Task: estimate the r2SCAN meta-GGA result for RaCmF5 [C2/c].
Answer: net magnetisation 0.00 μB per formula unit

Task: estimate the r2SCAN meta-GGA result for Cm2SeS [R-3m].
Answer: net magnetisation 0.00 μB per formula unit

Q: What does r2SCAN meta-GGA give for KPdCmO3 [C2/m]?
A: The net magnetisation is 0.00 μB per formula unit.

Q: What does r2SCAN+rVV10 give for Fr2LiCmBr6 [Fm-3m]?
A: The net magnetisation is 7 μB per formula unit and the spontaneous magnetization is 0.24 T.

Q: What does r2SCAN+U give for LaMn2CmO6 [Pmc21]?
A: The net magnetisation is 1 μB per formula unit and the spontaneous magnetization is 0.096 T.

Task: estimate the r2SCAN+rVV10 result for NpCmPo6 [Amm2].
Answer: net magnetisation 3.85 μB per formula unit, spontaneous magnetization 0.16 T and electron spin polarisation at εF 23 %

Q: What does r2SCAN meta-GGA give for Fr2RbCmF6 [Fm-3m]?
A: The net magnetisation is 7 μB per formula unit and the spontaneous magnetization is 0.34 T.

Task: estimate the r2SCAN meta-GGA result for Cm(CO3)F [P-62m].
Answer: net magnetisation 0.00 μB per formula unit

Task: estimate the r2SCAN meta-GGA result for Fr3CmSb2O6 [P-3m1].
Answer: net magnetisation 0.00 μB per formula unit

Task: estimate the r2SCAN+rVV10 result for FrCmTe4 [P4/nbm].
Answer: net magnetisation 0.00 μB per formula unit

Q: What does r2SCAN+U give for BaCoFeCmO6 [Cm]?
A: The net magnetisation is 1 μB per formula unit, the spontaneous magnetization is 0.099 T and the electron spin polarisation at εF is -95 %.

Task: estimate the r2SCAN meta-GGA result for Pa2CmO6 [P-3m1].
Answer: net magnetisation 1 μB per formula unit, spontaneous magnetization 0.095 T and electron spin polarisation at εF 100 %